Simulation summary

When the elementary step HCOOH* → CHOH* + O* on CH$_{2}$CHCH$_{2}$-covered Ru(0001) with 2.9 preadsorbed CH$_{2}$CHCH$_{2}$ per nm² (1.02 nm² cell) is calculated with optB88-vdW//rev-vdW-DF2 (remark: the same calculation in rev-vdW-DF2 missed its lab check on clean surfaces' barriers; an adsorbed state may be short-lived), the reverse activation barrier from the separately adsorbed products is 1.03 eV.

We ran RPBE//rev-vdW-DF2 on the reaction Rh(MeCp)(chd)* → Rh(MeCp)* + chd* on Rh(211) precovered with 11.2 H per nm² (1.78 nm² cell, chd: 1,3-cyclohexadiene) (remark: DFT didn't follow the whole path; an earlier saddle may be higher) and found that its energy of the transition state relative to the gas-phase reactant is 1.86 eV.

We ran r2SCAN on HSE06 geometries on a B–Ti defect pair (B$_{Si}$–Ti$_{Hf}$) in hafnon (hafnium silicate) (charge 0, spin 1/2, about Cs symmetry, nucleus: O with 1 Si at 1.64 Å, 1 Ti at 2.02 Å and 1 Hf at 2.31 Å, 2.84 Å from the atom with the most spin, mean of 2 alike) (remark: a lower, rearranged state exists; in a test radical the isotropic part was over 25% off the all-electron value) and found that its isotropic ¹⁷O hyperfine coupling a is -4.69 MHz and its axial ¹⁷O hyperfine coupling b (A∥ = a + 2b) is -3.70 MHz.

We ran HISS on a Nb–Si defect pair (Nb$_{Hf}$–Si$_{Hf}$) in monoclinic hafnium oxide in P2$_{1}$/c (net spin 2 μB at charge -1 and 1 μB at charge -2, in a metastable form at charge -2) (remark: from an extrapolated curve; such barriers missed their lab check, and real ones can be far lower) and found that its Marcus capture barrier (electron capture at charge -1) is 0.12 eV.

We ran ωB97X-D3(BJ) on gaseous SnH3(hmds)⁻ (doublet, anion of: (bis(trimethylsilyl)amido)trihydridotin) and found that its largest H-Sn-N angle is 163 degrees.

When Al(C$_{2}$H$_{5}$)$_{3}$ adsorbed on the mixed aluminum/iridium-terminated (110) face of IrAl already covered with 9.8 fluorine atoms per square nanometer (1.02 nm² cell) is calculated with RPBE//rev-vdW-DF2 (remark: the same calculation in rev-vdW-DF2 missed its lab check on clean surfaces; the surface itself rearranges; an adsorbed state may be short-lived; it may split as it lands; the layer has a lower arrangement that the search missed; the search may have missed a lower arrangement of the layer; may include a further rebuilding of the surface), the adsorption energy (negative if bound) is -0.15 eV.

We ran r2SCAN with semicore states on a Zn atom (bonded to 4 O at 1.96 to 2.05 Å) in amorphous Ga-Zn oxide (Ga:Zn = 2:1) (defect-free, quenched sample 4) (remark: such values missed their lab check; a learned potential made the glass; the sign means little, as η is near 1) and found that its quadrupole coupling C_Q of ⁶⁷Zn is 18.5 MHz.

When an O atom (bonded to 1 In and 2 Ga; 2.99 Å from the defect) at an O vacancy (charge +2; the missing O was bonded to 2 In and 2 Ga; nearest metals In at 2.1 Å, Ga at 2.2 Å, In at 2.2 Å, Ga at 2.5 Å and Ga at 3.7 Å) in In-Ga-O in the amorphous phase (In:Ga at. ratio 2:1) is calculated with LAK on r2SCAN geometries (remark: such values missed their lab check; a learned potential made the glass), the quadrupole coupling C_Q of ¹⁷O is 3.77 MHz.

When a Hf–Li defect pair (Hf$_{Si}$–Li$_{i}$) in α-quartz silica in P3$_{2}$21 (charge 0, spin 1/2, about C2 symmetry, nucleus: Si with 4 O at 1.60 to 1.63 Å, 3.17 Å from the atom with the most spin, mean of 2 alike) is calculated with HSE06 (remark: this charge is never the stable one; the isotropic part lacks core polarization), the isotropic ²⁹Si hyperfine coupling a is 1.88 MHz and the axial ²⁹Si hyperfine coupling b (A∥ = a + 2b) is 0.24 MHz.

When an O atom (bonded to 3 In; 3.60 Å from the defect) at an O vacancy (charge 0; the missing O was bonded to 3 In and 1 Zn; nearest metals Zn at 1.6 Å, In at 2.0 Å, In at 2.0 Å, In at 2.9 Å and In at 3.1 Å) in In-Zn-O in the amorphous phase (In:Zn at. ratio 1:1) is calculated with HSE06 on r2SCAN geometries (remark: such values missed their lab check; a learned potential made the glass), the quadrupole coupling C_Q of ¹⁷O is 4.76 MHz.

When an ordered monolayer of the carboxylic acid C12H22O2 (R-COOH → RCOO* + ½ H2, R = undec-10-enyl) on (111) face of bare iridium (4.49 molecules per nm², 2 per cell) is calculated with r2SCAN+rVV10 on rev-vdW-DF2 geometries (remark: not checked against measurements), the work function of the uncoated surface is 5.64 eV.

We ran r2SCAN on N on Si's site with added H near the interface of pseudomorphic Si0.75Ge0.25 on Si(001) (3.1 Å into the Si0.75Ge0.25 from interface 1) (remark: one site in one model; shallow levels aren't counted) and found that its stable charge across the gap of Si0.75Ge0.25 is 0.00 e.

We ran RPBE on rescaled r2SCAN geometries on interstitial O in Ta5N6 in P63/mcm (under 1 bar of O2, if no compound forms) (remark: not checked against measurements; the real crystal is probably full of vacancies, unlike this ideal one) and found that its log10 of the solubility in O atoms per host atom (100 °C) is -21.2, its log10 of the solubility in O atoms per host atom (400 °C) is -14.1 and its log10 of the solubility in O atoms per host atom (800 °C) is -10.7.

We ran PBEsol on perovskite BaZrO3 with 1 Mg for Zr and 2 Nb for Zr in 8 formula units (lowest arrangement found, stress-free, space group P4/m, pseudocubic axes a ≤ b ≤ c) (remark: the same calculation in r2SCAN+rVV10 missed its lab check) and found that its soft-mode frequency along a is 77 cm-1, its soft-mode frequency along b is 77 cm-1, its soft-mode frequency along c is 103 cm-1, its soft-mode share of the ionic permittivity along a is 0.16, its soft-mode share of the ionic permittivity along b is 0.16 and its soft-mode share of the ionic permittivity along c is 0.49.

We ran r2SCAN+rVV10 on OH-capped Si(111) with 5.2 OH per nm² swapped for Cl (one OH on every top Si before exchange) (1.15 nm² cell) (remark: from a provisional projection) and found that its mean Cl-Si ICOHP (added Cl bonded to 1 Si) is -6.95 eV and its mean Cl-Si bond order ICOBI (added Cl bonded to 1 Si) is 0.88.

We ran r2SCAN ΔSCF on r2SCAN+rVV10 geometries on a surface Si atom (bonded to 3 Co and 3 Si, and to Si of the adsorbate; level with the adsorbate-free surface's top heavy atom) beside intact adsorbed SiI4 on clean Si-Co-Si trilayer-terminated CoSi$_{2}$(111) (coverage 0.91 per nm²) (remark: its lab check passed, but had no case like this; at best metastable, as a reacted form is lower) and found that its core-level Si 2p3/2 binding energy (from the Fermi level, calibrated to one measured line) is 99.08 eV, its core-level Si 2p3/2 binding-energy shift (relative to the substrate's own line) is -0.31 eV, its initial-state part of the Si 2p3/2 shift (relative to the substrate's own line) is -0.15 eV and its final-state (screening) part of the Si 2p3/2 shift (relative to the substrate's own line) is -0.16 eV.

We ran HSE06 on r2SCAN geometries on an O atom (bonded to 3 In and 1 Zn; 3.28 Å from the defect) at interstitial H (charge -1; as H on metal; nearest metals In at 1.8 Å, In at 1.9 Å, Zn at 2.9 Å, In at 3.0 Å and In at 3.2 Å) in In-Zn-O in the amorphous phase (In:Zn at. ratio 2:1) (remark: such values missed their lab check; a learned potential made the glass; usually not the lowest form at this charge) and found that its quadrupole coupling C_Q of ¹⁷O is 2.87 MHz.

We ran r2SCAN on CdTe in F-43m (in uniaxial strain normal to (100), lateral lattice held) (remark: on a k-mesh that may miss the band edges; past the first instability in r2SCAN) and found that its calculated band gap (at 45% tensile strain) is 0.00 eV, its calculated band gap (at 48% tensile strain) is 0.00 eV, its calculated band gap (at 51% tensile strain) is 0.00 eV, its calculated band gap (at 54% tensile strain) is 0.00 eV and its calculated band gap (at 57% tensile strain) is 0.00 eV.

When the aqueous reaction H2O2 + Si(OH)3(PH2) → H2O + Si(OH)3(OPH2) (undissociated molecules at 1 mol/L in pure water, no explicit solvent) is calculated with ωB97M-V/SMD//B3LYP-D4 (remark: checked against only a few measurements), the Gibbs energy of reaction at 25 °C is -405.9 kJ/mol and the electronic energy of reaction is -422.5 kJ/mol.

We ran r2SCAN on r2SCAN+rVV10 geometries on reacted GaMe3 (split into C2H6Ga (on O) and CH3 (on Ga)) on clean β-Ga$_{2}$O$_{3}$(010) slab (coverage 0.73 per nm²) (remark: the surface is metastable, as it has a lower form; other products may be lower) and found that its shift of the vacuum level by the adsorbate (relative to the adsorbate-free surface) is -0.40 eV.

We ran r2SCAN on 2H-CdSe (P6₃mc) doped with Cl at 6.25% of the Se sites (1.1×10²¹ Cl per cm³) (periodic array of neutral dopants, at the undoped r2SCAN+rVV10 lattice, no spin-orbit coupling) (remark: not checked against measurements) and found that its dopant scattering potential for electrons (rms matrix element times cell volume, between states 0.45 Å⁻¹ apart and 0.98 eV from the band edge) is 54 eV Å³.

When the splitting of surface-bound N(CH$_{3}$)$_{2}$ into adsorbed CH$_{3}$NCH$_{2}$ and one hydrogen adatom on the silicon-terminated (110) face of Mo$_{3}$Si precovered with 8.9 carbon atoms per square nanometer (1.35 nm² cell) is calculated with RPBE//rev-vdW-DF2 (remark: the barrier may be too high, as the path starts above the reactants' lowest state; the surface itself rearranges; the layer rearranges into a higher form than its reference, and a lower one may exist; may include a further rebuilding of the surface), the energy of the transition state less that on the clean surface, both relative to the gas is -0.07 eV.

We ran LDA on a perovskite CaTiO$_{3}$ supercell of 8 formula units with 1 Ti replaced by In and 1 H added interstitially (lowest arrangement found, stress-free, space group P1, pseudocubic axes a ≤ b ≤ c, single domain at 0 K and fixed strain) (remark: the same calculation in r2SCAN+rVV10 missed its lab check; the cell is polar, so this may be a frozen ferroelectric's response; r2SCAN+rVV10 overestimates undoped CaTiO3's permittivity) and found that its permittivity between fields of ±1 MV/cm (along b) is 101, its polarization induced by 1 MV/cm (along b, in the stiffer sense) is 8.19 μC/cm², its energy density stored at 1 MV/cm (along b, in the stiffer sense) is 3.50 J/cm³, its polarization induced by 1 MV/cm (along b, in the softer sense) is 9.44 μC/cm² and its energy density stored at 1 MV/cm (along b, in the softer sense) is 3.94 J/cm³.

We ran HSE06 ΔSCF on r2SCAN+rVV10 geometries on a C atom (in CHO2; bonded to H and 2 O) of reacted HCOOH (split into CHO2 (on Zn) and H (on O)) on wurtzite (B4) ZnO with a bare (10$\bar{1}$0) surface (coverage 0.75 per nm²) (remark: other products may be lower; less sure, as electrons probably drifted into a level that the hole pulls down) and found that its core-level C 1s binding energy (from the vacuum level of the adsorbate-free surface, calibrated to one measured line) is 293.95 eV.